First-principles data

compound; system; functional; remark; lower limit of log10 of the uptake rate on Ru(0001) over that on SiO2 (150 °C); lower limit of log10 of the uptake rate on Ru(0001) over that on SiO2 (250 °C); lower limit of log10 of the uptake rate on Ru(0001) over that on SiO2 (350 °C); upper limit of log10 of the uptake rate on Ru(0001) over that on SiO2 (150 °C); upper limit of log10 of the uptake rate on Ru(0001) over that on SiO2 (250 °C); upper limit of log10 of the uptake rate on Ru(0001) over that on SiO2 (350 °C)
clean Ru(0001) compared with amorphous SiO2 with an OH density of 4.1 nm⁻²; initial uptake of (1,3-cyclohexadiene)(methylcyclopentadienyl)iridium with no inhibitor, precursor partial pressure 10 Pa; transition-state theory on rev-vdW-DF2//r2SCAN+rVV10 (no better than guessing on published processes); "this method missed its lab check on sticking probabilities; first steps on ideal surfaces, not a film's selectivity; one patch of a glass that a learned potential made; the limits are for a further step that takes 1 s or no time; the slab has a lower form; this approach missed its lab check on selectivity; uptake on Ru(0001) may be too high"; 4.9; 5.1; 5.3; 7.7; 9.9; 10.9